Ti4CuZn [P4/mmm, tetragonal], (110) face, thickness t = 10.3 Å | HSE | work function φ: 4.35 eV
Ta2Se3 [P21/m, monoclinic], (110) face, thickness t = 5.9 Å | GGA-PBEsol | work function φ: 4.35 eV
Hf3PtAl3Ge2 [P-62m, hexagonal], (10-10) face, thickness t = 5.9 Å | HSE | work function φ: 3.55 eV
SrPd2InSi [P4/nmm, tetragonal], (100) face, thickness t = 8.7 Å | GGA-PBEsol | work function φ: 3.66 eV